Simulation summary

[r2SCAN+rVV10] In2CdF4 in I4/mmm, biaxially strained by +2.4% in the (001) plane: lowest optical phonon at the zone centre (negative if imaginary) = 58.58 cm⁻¹
[DFT (LDA)] CaCdSi in P4/nmm: lowest optical phonon at the zone centre (negative if imaginary) = 110.0 cm⁻¹
[hybrid DFT (HSE06)] Na2ScInCl6 in R3: calculated band gap = 3.95 eV
[GFN1-xTB (tight binding)] ordered AlP0.4As0.6 in I-4m2 (remark: without LO-TO splitting): highest zone-center phonon frequency = 410 cm⁻¹